Calculated properties

| compound | space group | theory | result |
|---|---|---|---|
| InCo$_{2}$Np$_{2}$ | P4/mbm | r2SCAN | imaginary part of the interband dielectric function at 0.5 eV 84; imaginary part of the interband dielectric function at 0.75 eV 61; imaginary part of the interband dielectric function at 1 eV 42; imaginary part of the interband dielectric function at 1.25 eV 38; imaginary part of the interband dielectric function at 1.5 eV 30; imaginary part of the interband dielectric function at 2 eV 22 |
| Sr2MgRhZn6 | R-3m | r2SCAN | imaginary part of the interband dielectric function at 0.5 eV 120; imaginary part of the interband dielectric function at 0.75 eV 66; imaginary part of the interband dielectric function at 1 eV 53; imaginary part of the interband dielectric function at 1.25 eV 30; imaginary part of the interband dielectric function at 1.5 eV 17; imaginary part of the interband dielectric function at 2 eV 9.0 |
| Ni$_{2}$LaCa$_{2}$ | C2/c | r2SCAN | imaginary part of the interband dielectric function at 3 eV 10; imaginary part of the interband dielectric function at 5 eV 3.3 |
| Cs3In2I7 | I4/mmm | r2SCAN+rVV10 | imaginary part of the interband dielectric function at 0.5 eV 6.2; imaginary part of the interband dielectric function at 0.75 eV 0.22; imaginary part of the interband dielectric function at 1 eV 0.00; imaginary part of the interband dielectric function at 1.25 eV 0.00; imaginary part of the interband dielectric function at 1.5 eV 0.00; imaginary part of the interband dielectric function at 2 eV 0.20 |
| Pd$_{3}$Ca$_{2}$GeSi$_{4}$ | P$\bar{4}$m2 | r2SCAN | imaginary part of the interband dielectric function at 0.5 eV 88; imaginary part of the interband dielectric function at 0.75 eV 46; imaginary part of the interband dielectric function at 1 eV 24; imaginary part of the interband dielectric function at 1.25 eV 21; imaginary part of the interband dielectric function at 1.5 eV 19; imaginary part of the interband dielectric function at 2 eV 16 |
| Sr3Ni3Ga4 | R3m | r2SCAN | imaginary part of the interband dielectric function at 0.5 eV 68; imaginary part of the interband dielectric function at 0.75 eV 53; imaginary part of the interband dielectric function at 1 eV 35; imaginary part of the interband dielectric function at 1.25 eV 31; imaginary part of the interband dielectric function at 1.5 eV 25; imaginary part of the interband dielectric function at 2 eV 14 |
| ordered W$_{0.625}$Mo$_{0.375}$ | P4/mmm | r2SCAN | imaginary part of the interband dielectric function at 0.5 eV 23; imaginary part of the interband dielectric function at 0.75 eV 24; imaginary part of the interband dielectric function at 1 eV 21; imaginary part of the interband dielectric function at 1.25 eV 18; imaginary part of the interband dielectric function at 1.5 eV 19; imaginary part of the interband dielectric function at 2 eV 28 |
| Bi$_{8}$Ag$_{3}$Ca$_{4}$ | P$\bar{4}$m2 | r2SCAN+rVV10 | imaginary part of the interband dielectric function at 0.5 eV 118; imaginary part of the interband dielectric function at 0.75 eV 63; imaginary part of the interband dielectric function at 1 eV 37; imaginary part of the interband dielectric function at 1.25 eV 22; imaginary part of the interband dielectric function at 1.5 eV 13; imaginary part of the interband dielectric function at 2 eV 6.8 |
| CuNi$_{4}$Ta | F$\bar{4}$3m | r2SCAN | imaginary part of the interband dielectric function at 0.5 eV 123; imaginary part of the interband dielectric function at 0.75 eV 87; imaginary part of the interband dielectric function at 1 eV 46; imaginary part of the interband dielectric function at 1.25 eV 51; imaginary part of the interband dielectric function at 1.5 eV 42; imaginary part of the interband dielectric function at 2 eV 21 |
| AuPdTi$_{2}$ | P4/mmm | r2SCAN | imaginary part of the interband dielectric function at 3 eV 11; imaginary part of the interband dielectric function at 5 eV 9.4 |
| Pt$_{3}$Mg$_{2}$Sb | R$\bar{3}$m | r2SCAN | imaginary part of the interband dielectric function at 3 eV 9.5; imaginary part of the interband dielectric function at 5 eV 6.1 |
| PdCu6Zn2 | C2/m | r2SCAN | imaginary part of the interband dielectric function at 0.5 eV 76; imaginary part of the interband dielectric function at 0.75 eV 32; imaginary part of the interband dielectric function at 1 eV 15; imaginary part of the interband dielectric function at 1.25 eV 6.9; imaginary part of the interband dielectric function at 1.5 eV 4.1; imaginary part of the interband dielectric function at 2 eV 5.0 |
| Ba$_{2}$GeAsP | P2$_{1}$/m | r2SCAN+rVV10 | imaginary part of the interband dielectric function at 0.5 eV 17; imaginary part of the interband dielectric function at 0.75 eV 21; imaginary part of the interband dielectric function at 1 eV 10; imaginary part of the interband dielectric function at 1.25 eV 6.0; imaginary part of the interband dielectric function at 1.5 eV 5.2; imaginary part of the interband dielectric function at 2 eV 4.7 |
| Mo$_{2}$W | C2/m | r2SCAN | imaginary part of the interband dielectric function at 0.5 eV 20; imaginary part of the interband dielectric function at 0.75 eV 23; imaginary part of the interband dielectric function at 1 eV 21; imaginary part of the interband dielectric function at 1.25 eV 18; imaginary part of the interband dielectric function at 1.5 eV 20; imaginary part of the interband dielectric function at 2 eV 29 |
| Zn$_{5}$Ag$_{7}$Mg | Imm2 | r2SCAN | imaginary part of the interband dielectric function at 3 eV 5.8; imaginary part of the interband dielectric function at 5 eV 3.0 |
| RuMoCaP$_{2}$ | I$\bar{4}$m2 | r2SCAN | imaginary part of the interband dielectric function at 0.5 eV 49; imaginary part of the interband dielectric function at 0.75 eV 34; imaginary part of the interband dielectric function at 1 eV 19; imaginary part of the interband dielectric function at 1.25 eV 17; imaginary part of the interband dielectric function at 1.5 eV 17; imaginary part of the interband dielectric function at 2 eV 12 |